With PW6B95-D3(BJ)//ωB97X-D3(BJ), we obtain for the exit-channel complex of the gas-phase HfF4 + SiHCl3 → Hf(SiCl3)F3 + HF silylation (spin-zero state) (remark: not checked against measurements) an enthalpy at 298 K with respect to the infinitely separated reactants of 148.7 kJ mol⁻¹.
With r²SCAN-D4//ωB97X-D3(BJ), we obtain for the reactant complex of the gas-phase abstraction MoHCp(CO)3 + NH2 → MoCp(CO)3 + NH3 (doublet) (remark: not checked against measurements) an enthalpy at 298 K with respect to the infinitely separated reactants of -11.8 kJ mol⁻¹.